First-principles data

| Compound | System | Method | Remark | Result |
|---|---|---|---|---|
| amorphous Al2O3 with 7.2 OH per nm² | Al atom (in C2H6Al; bonded to 2 C, and to 2 O of the surface) of reacted AlMe3 (split into C2H6Al (on O) and CH3 (on Al)), coverage 0.90 per nm² | HSE06 ΔSCF on r²SCAN+rVV10 geometries | its lab check passed, but had no case like this; one small patch, and a learned potential made the glass; the surface is metastable, as it has a lower form; other products may be lower | core-level Al 2p3/2 binding-energy shift (relative to the substrate's own line) -0.84 eV |
| clean (110)-oriented NiAl surface | surface Al atom (bonded to 6 Ni and 4 Al, and to O of the adsorbate; 0.1 Å above the adsorbate-free surface's top heavy atom; one of 2 alike) beside adsorbed atomic O, θ = 1.08 nm⁻² | r²SCAN ΔSCF on r²SCAN+rVV10 geometries | its lab check passed, but had no case like this | core-level Al 2p3/2 binding-energy shift (relative to the substrate's own line) 0.32 eV; initial-state part of the Al 2p3/2 shift (relative to the substrate's own line) 0.33 eV; final-state (screening) part of the Al 2p3/2 shift (relative to the substrate's own line) -0.01 eV |
| clean (110)-oriented RuAl surface | surface Al atom (bonded to 6 Ru and 3 Al, and to Ru of the adsorbate; 0.1 Å above the adsorbate-free surface's top heavy atom) beside intact adsorbed Ru(EtCp)2, θ = 1.00 nm⁻² | RPBE ΔSCF on r²SCAN+rVV10 geometries | its lab check passed, but had no case like this; partly dissociated, with a bond stretched by over 18%; at best metastable, as a reacted form is lower | core-level Al 2p3/2 binding-energy shift (relative to the substrate's own line) 0.27 eV |
| AlN(0001) with 0.75 ML NH2 and 0.25 ML NH3 together capping every top Al atom | surface Al atom (bonded to 3 N, and to Cl of the adsorbate; 1.9 Å below the adsorbate-free surface's top heavy atom) beside reacted Si2Cl6 (split into Cl5H2NSi2 (with NH2 from the slab, with no bond to the surface) and Cl (on Al)), θ = 1.00 nm⁻² | HSE06 ΔSCF on r²SCAN+rVV10 geometries | its lab check passed, but had no case like this; the slab has an unscreened polarization field; the slab's own field lowers the top's lines by roughly 0.55 eV against the substrate's; other products may be lower | core-level Al 2p3/2 binding-energy shift (relative to the substrate's own line) 0.16 eV |